| Crystal | Case | Functional | Attractive force drawing MoBr back to the surface after 16.52 fs [eV/Å] | Attractive force drawing MoBr back to the surface after 34.82 fs [eV/Å] | Attractive force drawing MoBr back to the surface after 55.21 fs [eV/Å] | Attractive force drawing MoBr back to the surface after 74.14 fs [eV/Å] | Attractive force drawing MoBr back to the surface after 103.08 fs [eV/Å] | Attractive force drawing MoBr back to the surface after 132.84 fs [eV/Å] |
|---|---|---|---|---|---|---|---|---|
| clean Mo(110) surface after addition of 4.8 Br/nm² | recoil ejection of MoBr from the surface, kick along the outward normal to the group MoBr as a whole with ligands that it shared with its neighbours, which has 10 Mo-Mo and 2 Br-Mo bonds to the surface and whose Mo lies 2.13 Å below the highest atom, 0.84 nm² cell at 0 K, one trajectory after a recoil of 9.63 eV | r2SCAN molecular dynamics | 3.31 | 3.29 | 2.75 | 2.40 | 2.16 | 1.86 |